With r²SCAN+D3(BJ), we obtain for TaBa2RbO5 (space group Immm) (biaxially strained by +0.8% in the (010) plane) a strain-induced change in total energy of 1.461 meV atom⁻¹ and a direction-averaged in-plane stress σ_ip (positive for tension) of 1.649 GPa.
With GGA-PBEsol, we obtain for ordered Cd0.5Hg0.25Zn0.25Se (space group Cm) (biaxially strained by +0.8% in the (001) plane) a strain-induced change in total energy of 0.672 meV atom⁻¹ and a direction-averaged in-plane stress σ_ip (positive for tension) of 0.501 GPa.
With GGA-PBEsol, we obtain for CdAs2 (space group I4_122) (uniaxial [110] strain of -2.4%, laterally clamped) a strain-induced change in total energy of 3.918 meV atom⁻¹ and a longitudinal stress in uniaxial tension (+) or compression (−) of -1.968 GPa.
Calculations on IrPS (space group P2_13) (+1.2% [001] uniaxial strain) with MS0 yield a strain-induced change in total energy of 2.919 meV atom⁻¹ and a longitudinal stress in uniaxial tension (+) or compression (−) of 5.377 GPa.